crystal & space group & theory & crystal density [g/cc] & E$_{compound}$ − E$_{competing}$ phases [meV per atom] & cohesive energy E$_c$ [eV/atom] & density of states at the Fermi energy [per eV per atom] \\
\hline
CeIrB & P212121 & r2SCAN & 11.36 & 74 & 6.49 & 1.10 \\